DFT results

a near-interface Si DB (three Si back bonds) with extra Br in HfO$_{2}$/Si(001) (0.6 Å beneath the top (001) surface of Si in contact with HfO$_{2}$, interface 1) was studied in hybrid DFT (HSE06) (remark: one site in one model; the site was built around H, so may be tight; a lower structure may be missing; not checked against measurements), where its Br binding energy at fixed charge state q = 0 (free-atom reference, positive = bound) equals 2.18 eV, its binding energy relative to an isolated Br atom with the Fermi level at Si midgap (positive = bound) equals 2.18 eV and its energy gained on binding a free bromine atom when the Fermi level lies at the conduction band minimum of silicon equals 1.90 eV.